Calculated properties

According to r2SCAN meta-GGA, a B9CaCrNa2P15Re2(001) slab (#8) (spin-unpolarized) (remark: may be polar) has an E_surf of 1.8 J m-2. At the r2SCAN meta-GGA level, a Bi2Nb8O7(001) slab (#139) shows an E_surf of 0.1 J m-2. According to r2SCAN meta-GGA, a CrMnSiV2(10-1) slab (#8) has an E_surf of 2.5 J m-2. At the r2SCAN meta-GGA level, a Cd4GeS5Te(11-1) slab (#9) shows an E_surf of 0.4 J m-2. According to r2SCAN meta-GGA, a BeO5TaY(110) slab (#15) (remark: perhaps lowered by a distortion) has an E_surf of 0.9 J m-2. According to r2SCAN meta-GGA, the (321) surface of La3Cu3Bi4 (I-43d) (remark: may be polar) has an E_surf of 1.0 J m-2. According to r2SCAN meta-GGA, the (023) surface of Nb5Ni2B5 (Cmcm) (no spin) has an E_surf of 3.5 J m-2. According to r2SCAN+rVV10, a BF7S(102) slab (#81) has an E_surf of 0.1 J m-2. According to r2SCAN meta-GGA, a BCoFe(301) slab (#69) has an E_surf of 2.7 J m-2. At the r2SCAN meta-GGA level, an Al2O4Pt5(0001) slab (#160) shows an E_surf of 1.3 J m-2. According to r2SCAN meta-GGA, a F6FeK2Na(110) slab (#225) has an E_surf of 0.5 J m-2. According to r2SCAN meta-GGA, an ordered Ga0.75Al0.25N(10-10) slab (#186) has an E_surf of 1.9 J m-2.